carbon substituting for oxygen near the interface of amorphous SiO₂ on amorphous InGaZnO₄, 2.5 angstroms inside the InGaZnO₄ (amorphous) from interface 2
functional: TASK
remark: one site in one model; a metastable level in HSE06; the glass itself may hold the carrier; includes a wider rearrangement of the stack; an unsure charge correction; the same calculation in HSE06 missed its lab check
Fermi level above the amorphous InGaZnO₄ VBM at which charge states +5 and +4 have equal formation energy: 0.06 eV

N replacing O, plus added H, near the interface of an amorphous Al₂O₃ layer on amorphous InGaZnO₄, 0.2 angstroms inside the InGaZnO₄ (amorphous) from interface 1
functional: TASK
remark: one site in one model; a metastable level in HSE06; the passivant doesn't stay bonded at the defect; includes a wider rearrangement of the stack; the same calculation in HSE06 missed its lab check
Fermi level above the amorphous InGaZnO₄ VBM at which charge states +2 and +1 have equal formation energy: 1.02 eV

C on O's site with added H near the interface of amorphous HfO2 on amorphous InGaZnO4, 3.1 Å into the amorphous InGaZnO4 from interface 1
functional: HISS
remark: one site in one model; one charge is only metastable; the glass itself may hold the carrier; the passivant doesn't stay bonded at the defect; includes a wider rearrangement of the stack; an unsure charge correction; its depth differs with its charge; the same calculation in HSE06 missed its lab check
Fermi level above the amorphous InGaZnO₄ VBM at which charge states +7 and +3 have equal formation energy: 3.76 eV
Fermi level above the amorphous InGaZnO₄ VBM at which charge states +5 and +4 have equal formation energy: 3.93 eV